Simulation summary

crystal, symmetry, system, theory, remark, result
Al4AgNi7Ti4, #215, -, r2SCAN meta-GGA, -, density of states within about 0.4 eV of the Fermi level 0.701 states/eV per atom
Sn2IrRhBa, #119, "(100) facet, 4.4 Å slab", r2SCAN meta-GGA, -, density of states within about 0.2 eV of the Fermi level 0.743 states/eV per atom
Co8Mo, #139, "(001) facet, 7.0 Å slab", PET-OMat-S (machine-learned potential), -, surface energy 2.69 J/m2
AlB2-type zirconium boride, #191, -, DFT (PBEsol), -, density of states within about 0.2 eV of the Fermi level 0.105 states/eV per atom
Sn2Ta, #151, "Bi at the Sn position, substituted fraction x = 1/18", r2SCAN meta-GGA, -, lattice constant a 5.391 Å; lattice constant c 7.421 Å; mean distance from the doped site to its 10 nearest neighbours 3.074 Å; change in volume per atom 0.960 %
Ga5P4Sb, #82, -, r2SCAN meta-GGA, -, energy of formation -0.44 eV/atom
CdHg2SSe2, Cmc21, "(100) surface, 6.4 Å film", HISS, -, calculated smallest direct gap 2.651 eV
In2ZrSc9, #123, -, PBEsol+SOC, -, density of states within about 0.4 eV of the Fermi level 1.347 states/eV per atom
Ga2CuAuO4, #187, "(11-20) facet, 7.5 Å slab", r2SCAN meta-GGA, -, calculated smallest direct gap 0.550 eV
oxovanadium(V) phosphate (VPO5), #129, "atomically thin sheet, 1L", HISS, -, mean electron mass 2.08 m_e
CaGeP2O8, #15, "neutral P interstitial, 48 atoms per supercell", r2SCAN meta-GGA, -, calculated widest gap near the Fermi level 1.423 eV; calculated gap between filled and empty levels 1.182 eV
AuIrLa3, #63, -, vdW-DF-cx, -, calculated band gap 0.00 eV
ScLa3O6, #38, -, optPBE-vdW, doubtful: it includes the strain energy of another functional's geometry, energy of formation -3.69 eV/atom
Ga7P4As3, #8, "Si at the Ga position (site 7 of 7), substituted fraction x = 1/14", optB86b-vdW, doubtful: it includes the strain energy of another functional's geometry, substitution energy 1.32 eV
SiN2, Pa-3, -, HSE06 hybrid DFT, -, volume 7.2 Å³/atom
tungsten(IV) telluride (WTe2), #62, -, HSE06+D3(BJ), doubtful: the cell's symmetry or starting geometry may have kept it from a lower structure, volume 23.8 Å³/atom
InAu6Ag2Sb, #5, -, DFT (PBEsol), -, density 15.05 g/cm³; mean distance to the nearest neighbour 2.893 Å; lattice constant a 5.030 Å; lattice constant b 14.87 Å; lattice constant c 5.015 Å; β of the conventional cell 106.0 °
Cd2Zn3S2Se3, Imm2, -, BEEF-vdW, -, hole mass (harmonic mean over directions) 0.294 m_e
CoMoTa2, #123, "(110) facet, 8.9 Å slab", EAM (force field), -, surface energy 2.14 J/m2
BaSi2, P6/mmm, "(10-11) surface, 11.6 Å film", DFT (PBEsol), -, work function 3.21 eV
AlBAs2, #1, "neutral Al-on-B antisite (site 1 of 3), 24-atom supercell, referenced to the pure elements", HSE06 hybrid DFT, doubtful: it includes the strain energy of another functional's geometry, defect formation energy -0.78 eV
Cu2SiSe3, #36, "(100) facet, 17.2 Å slab", r2SCAN+D4, -, calculated band gap 1.27 eV
NiLaGe2, #63, -, HSE06 hybrid DFT, -, density of states within about 0.2 eV of the Fermi level 0.362 states/eV per atom
In3MgSr8Ba4, #107, -, r2SCAN+SOC, -, density of states within about 0.4 eV of the Fermi level 0.951 states/eV per atom
TiZrC2, #166, -, HSE06 hybrid DFT, -, calculated band gap 0.00 eV
Nb4SbSe8, #216, "(001) facet, 5.3 Å slab", vdW-DF2, -, work function 5.14 eV
Zr2HfSc, #123, -, r2SCAN meta-GGA, -, lattice constant a 4.534 Å; lattice constant c 4.513 Å
GaInLi2S4, #82, "Sn at the In position, substituted fraction x = 1/4", HSE06 hybrid DFT, doubtful: it includes the strain energy of another functional's geometry, substitution energy 1.83 eV
Al2In3Sb5, #44, "(100) facet, 9.0 Å slab", DFT-LDA, doubtful: it includes the strain energy of another functional's geometry, surface energy 0.58 J/m2
GeSbTe3, #160, "atomically thin sheet, 1L", rVV10, -, cleavage energy 0.48 J/m2
Ba5SnS6, C2/m, "(010) surface, 6.6 Å film", SCAN+rVV10, doubtful: it includes the strain energy of another functional's geometry, surface energy 0.85 J/m2
TaCaNO2, #140, "neutral Ca-on-Ta antisite, 40-atom supercell, referenced to the pure elements", r2SCAN-L, doubtful: it includes the strain energy of another functional's geometry, defect formation energy 6.53 eV